When MnFeGaO4 [Imma, orthorhombic] is calculated with r2SCAN+U, the computed direct band gap is 1.50 eV. We ran r2SCAN meta-GGA on Ba4Nb2WO12 [R3m, rhombohedral] and found that its computed direct band gap is 3.21 eV and its computed band gap with SOC is 3.17 eV. We ran r2SCAN meta-GGA on BaMoO4 [I41/amd, tetragonal] and found that its computed direct band gap is 4.39 eV. Experimentally, BaMoO4 (scheelite, I41/a) has an optical gap of 4.5 eV (powder, ball-milled 5 h at 500 rpm, crystallite size 24 nm, UV-Vis absorption). When FrCu2Cl3 [Cmcm] is calculated with r2SCAN+rVV10, the computed direct band gap is 1.90 eV, the computed band gap with SOC is 1.89 eV and the computed smallest same-k valence-to-conduction gap with SOC is 1.89 eV. We ran r2SCAN+rVV10 on Cu(HSeO3)2 [P21/c, monoclinic] and found that its computed direct band gap is 1.91 eV. We ran r2SCAN meta-GGA on K3V5O14 [P31m, trigonal] and found that its computed direct band gap is 2.50 eV. When Bi4SnS7 [P-3m1, trigonal] is calculated with r2SCAN+rVV10, the computed direct band gap is 0.84 eV and the computed band gap with SOC is 0.26 eV. When FeTh2S5 [C2/c, monoclinic] is calculated with r2SCAN meta-GGA, the computed direct band gap is 0.96 eV and the computed band gap with SOC is 0.93 eV.